According to DFT (LDA), Al replacing Ge (Al_Ge) in MgGeN2 (magnesium germanium nitride) (P3m1) (1 in 9) (remark: doubtful: it includes the strain energy of another functional's geometry) has a ΔE_sub of -1.6 eV.